amorphous HfO2 with 6.7 OH per nm², then modified (added HF: 6.7 per nm²), recoil ejection of H2O from the surface, kick along the outward normal to the group H2O as a whole, which has no covalent bonds to the surface and whose H is outermost, 1.19 nm² cell at 0 K / r²SCAN (remark: a learned potential made the glass) / mean H-O bond length within the group before the kick: 0.97 Å / H-F distance at its nearest contact with the surface (before the kick): 1.58 Å / total Bader charge of the group before recoil: 0.02 e / Bader charge on the kicked H atom before the kick: 0.64 e